Calculated properties

| Crystal | Symmetry | System | Method | Remark | E_surf [J/m2] |
|---|---|---|---|---|---|
| orthorhombic ZnVO3 | Pnma | (001) slab, 5.0 Å film | DFT-HSE06 | doubtful: it includes the strain energy of another functional's geometry | 0.86 |